Simulation summary

* bare RuAl(110), surface Ru atom (bonded to H, 6 Al and 4 Ru, and to 2 B of the adsorbate; 0.2 Å above the adsorbate-free surface's top heavy atom) beside reacted B2H6 (split into B2H4 (on Ru) and 2 × H (on Ru)), coverage 1.00 per nm²: PBEsol ΔSCF on r²SCAN+rVV10 geometries (remark: its lab check passed, but had no case like this; other products may be lower) ΔE_B(Ru 3d5/2) relative to the substrate line 0.56 eV